compound  symmetry  functional  result
BiCmBr6  R-3  r²SCAN+rVV10  E_form -1.3 eV/atom
Rb2Bi2TiS6  P-31m  r²SCAN+rVV10  magnetization M 0.0 Bohr magnetons per atom
lithium silver iodide Li4AgI5  R3m  HSEsol  calculated bandgap 3.6 eV
KO3 (potassium ozonide)  P21  r2SCAN meta-GGA  max. atomic moment 0.29 μB; magnetization 0.00 T; magnetic energy difference ΔE = E_other − EFM (lowest-energy other order) -1 meV per magnetic atom